| Crystal | Symmetry | Case | Functional | Average in-plane stress (tensile positive) [GPa] |
|---|---|---|---|---|
| PdAuSn8 | C222 | -1% biaxial strain in the (001) plane | DFT-PBEsol | -1.365 |
| SiO₂ | P6₂22, no. 180 | +2% biaxial (112̄0) strain at constant perpendicular cell length | DFT-r2SCAN | 6.376 |
| HfVS₄ | P3̄m1, no. 164 | (0001) in-plane biaxial strain of -1.2% | rev-vdW-DF2 | -2.084 |
| NaSb₃O₉ | P6/mmm, no. 191 | (0001) in-plane biaxial strain of +2% | DFT-PBE | 6.113 |